Computed values

TiMoSeTe₃ (space group P3m1) (under uniaxial strain of -4.5% in the [112̄0] direction) was studied in vdW-DF-cx, where its N(E) within ~0.2 eV of E_F equals 0.331 states/eV per atom. Within PBEsol, ordered Ta₀.₇₅Nb₀.₂₅Si (space group Pmmm) is found to have a N(E) within ~0.2 eV of E_F of 0.562 states/eV per atom. alpha-Ti (space group P63/mmc) was studied in PBEsol, where its N(E) within ~0.2 eV of E_F equals 1.094 states/eV per atom. SnReS₃Se (space group P3m1) was studied in SCAN, where its N(E) within ~0.2 eV of E_F equals 0.403 states/eV per atom. rock-salt HfC (space group Fm3̄m) ((110)-plane biaxial strain: +1%) was studied in PBEsol, where its N(E) within ~0.2 eV of E_F equals 0.144 states/eV per atom and its average in-plane normal stress (+ tensile, − compressive) equals 5.380 GPa. Within RPBE, Pt₂Si (space group I4/mmm) is found to have a N(E) within ~0.2 eV of E_F of 0.255 states/eV per atom and an average v_F of 10.38 10⁵ m/s. Within WC, ordered Zr₀.₂₅Ti₀.₇₅Si (space group Pmmm) is found to have a N(E) within ~0.2 eV of E_F of 0.576 states/eV per atom. AuGaAl (space group F4̄3m) was studied in SCAN, where its N(E) within ~0.2 eV of E_F equals 0.278 states/eV per atom and its average v_F equals 12.00 10⁵ m/s. SbVS₄ (space group P6̄m2) was studied in rVV10, where its N(E) within ~0.2 eV of E_F equals 0.492 states/eV per atom, its spin polarization ratio near the Fermi energy equals -10.22 %, its Voigt–Reuss–Hill shear modulus equals 14.77 GPa, its Hill-averaged Young's modulus equals 39.48 GPa, its C11 equals 118.4 GPa and its C12 equals 34.93 GPa. rock-salt YAs (space group Fm-3m) (-0.75% uniaxial strain along [001]) was studied in PBEsol, where its N(E) within ~0.2 eV of E_F equals 0.117 states/eV per atom, its total energy per atom referenced to zero strain equals 0.915 meV atom⁻¹ and its uniaxial stress (+ tensile, − compressive) equals -1.538 GPa. Within PBEsol, Co₃Ni₃Sb₂ (space group P4mm) (uniaxially strained by +1% along [100], zero transverse strain) is found to have a N(E) within ~0.2 eV of E_F of 0.758 states/eV per atom, a spin polarization ratio near the Fermi energy of -23.97 %, a maximum site-projected spin moment of 0.568 Bohr magnetons, a total energy per atom referenced to zero strain of 1.132 meV atom⁻¹ and a uniaxial stress (+ tensile, − compressive) of 3.108 GPa. Ti4Hf2CN (space group P-3m1) was studied in PBE, where its N(E) within ~0.2 eV of E_F equals 0.806 states/eV per atom. Within PBE, TaNb₂CN₂ (space group Imm2) ((010)-plane biaxial strain: -2%) is found to have a N(E) within ~0.2 eV of E_F of 0.364 states/eV per atom, a total energy per atom referenced to zero strain of 17.90 meV atom⁻¹ and an average in-plane normal stress (+ tensile, − compressive) of -13.59 GPa. ordered Sn₀.₅Ge₀.₅ (space group Imm2) was studied in LDA, where its N(E) within ~0.2 eV of E_F equals 0.092 states/eV per atom. Within PBEsol, Mo3CrN4 (space group P-6m2) (+1.6% biaxial strain in the (0001) plane, other dimensions held) is found to have a N(E) within ~0.2 eV of E_F of 0.542 states/eV per atom, a total energy per atom referenced to zero strain of 12.38 meV atom⁻¹ and an average in-plane normal stress (+ tensile, − compressive) of 12.55 GPa. TiMoAl4 (space group Amm2) was studied in RPBE, where its N(E) within ~0.2 eV of E_F equals 0.649 states/eV per atom. Within PBEsol, AuIn (space group Pm-3m) is found to have a N(E) within ~0.2 eV of E_F of 0.441 states/eV per atom and a ΔE (vs. Cm phase) of -15.46 meV atom⁻¹. TiTaN₂ (space group P6̄m2) (at 8 GPa) was studied in WC, where its N(E) within ~0.2 eV of E_F equals 0.415 states/eV per atom and its average v_F equals 4.043 10⁵ m/s. YHfRu₂ (space group P4/mmm) ((001)-plane biaxial strain: -3.6%) was studied in rVV10, where its N(E) within ~0.2 eV of E_F equals 0.416 states/eV per atom and its average v_F equals 6.698 10⁵ m/s. L12 Ni₃Fe (space group Pm3̄m) was studied in PW91, where its N(E) within ~0.2 eV of E_F equals 0.731 states/eV per atom, its spin polarization ratio near the Fermi energy equals -58.38 % and its maximum site-projected spin moment equals 2.818 Bohr magnetons. Measurements on it find an ordered moment of 2.97 μB (Cu3Au type, for Fe, ordered, neutron diffraction). Within PBE, NiAs-type NiS (uniaxially strained by +1.5% along [11̄00], zero transverse strain) is found to have a N(E) within ~0.2 eV of E_F of 0.677 states/eV per atom, an average v_F of 3.275 10⁵ m/s, a total energy per atom referenced to zero strain of 1.400 meV atom⁻¹ and a uniaxial stress (+ tensile, − compressive) of 2.475 GPa. Fe (space group Fm3̄m) ((110)-plane biaxial strain: +4.5%) was studied in PBEsol (remark: doubtful), where its N(E) within ~0.2 eV of E_F equals 1.684 states/eV per atom, its total energy per atom referenced to zero strain equals 65.57 meV atom⁻¹ and its average in-plane normal stress (+ tensile, − compressive) equals 17.77 GPa. Within LAK, Ag₂Bi₂S₃Te₃ (space group Cm) is found to have a N(E) within ~0.2 eV of E_F of 0.215 states/eV per atom. A nanosheet of TiReS₄ (biaxial strain ε_∥ = +0.75%) was studied in PBE, where its N(E) within ~0.2 eV of E_F equals 0.286 states/eV per atom, its total energy per atom referenced to zero strain equals 1.383 meV atom⁻¹ and its average in-plane stress (tensile positive) equals 1.035 N/m. Within LDA, LiZn3B (space group P6/mmm) (at 6 GPa) is found to have a N(E) within ~0.2 eV of E_F of 0.240 states/eV per atom. Ba₂OsAlO₆ (space group Fm3̄m) was studied in LDA (remark: not the ground state), where its N(E) within ~0.2 eV of E_F equals 0.566 states/eV per atom, its spin polarization ratio near the Fermi energy equals 0.88 % and its maximum site-projected spin moment equals 0.907 Bohr magnetons. LuRhCo (space group Imma) (+3% biaxial strain in the (001) plane) was studied in r²SCAN, where its N(E) within ~0.2 eV of E_F equals 0.583 states/eV per atom, its spin polarization ratio near the Fermi energy equals -34.94 % and its maximum site-projected spin moment equals 1.784 Bohr magnetons. Within PBE, Co₃PtNi₃ (space group R3m) is found to have a N(E) within ~0.2 eV of E_F of 1.231 states/eV per atom, a spin polarization ratio near the Fermi energy of -72.82 % and a maximum site-projected spin moment of 1.757 Bohr magnetons. Pb₂FeN₂ (space group I4/mmm) was studied in LDA, where its N(E) within ~0.2 eV of E_F equals 0.657 states/eV per atom, its spin polarization ratio near the Fermi energy equals -25.83 % and its maximum site-projected spin moment equals 2.735 Bohr magnetons. Ta4CBr (space group P4mm) was studied in PBE, where its N(E) within ~0.2 eV of E_F equals 0.752 states/eV per atom. BeAl (space group P6̄m2) (at 8 GPa) was studied in r²SCAN, where its N(E) within ~0.2 eV of E_F equals 0.362 states/eV per atom and its average v_F equals 12.35 10⁵ m/s. CoAl₃ (space group P4/mmm) was studied in WC, where its N(E) within ~0.2 eV of E_F equals 0.450 states/eV per atom and its average v_F equals 5.731 10⁵ m/s.